First-principles data

The etch step *InF4 + *O + HF(g) + HF(g) → *InF4-F + *O-H + HF(g) (HF splitting its H-F bond over InF4 and O, with a second HF as the proton's relay) on F-covered bixbyite In2O3(111) with 10.1 F atoms per nm² (1.78 nm² cell) was studied in ωB97M-V//r2SCAN+rVV10 (remark: not checked against measurements; other bonds change too; the surface has many forms, and lower ones may exist), where its E_coads of both molecules before reaction (negative if bound) equals -1.96 eV.
gaseous SiH(NH2)2⁻ (singlet, anion of: diamidohydridosilicon) was studied in ωB97X-D3(BJ), where its energy of zero-point vibrations equals 1.596 eV, its smallest harmonic wavenumber equals 245 cm⁻¹ and its largest harmonic wavenumber equals 3611 cm⁻¹.